Simulation summary

1. wurtzite ZnO (P63mc), Mo on Zn's site, charge +2, spin 1, about C3v symmetry, nucleus: Zn with 4 O at 1.93 to 2.05 Å, 3.36 Å from the atom with the most spin, mean of 6 alike: hybrid DFT (HSE06) (remark: the isotropic part lacks core polarization) smallest-magnitude principal value of the ⁶⁷Zn hyperfine tensor 1.45 MHz, principal component of A(⁶⁷Zn) with the second-largest absolute value 1.54 MHz, zinc-67 hyperfine interaction along the principal axis of strongest coupling 1.95 MHz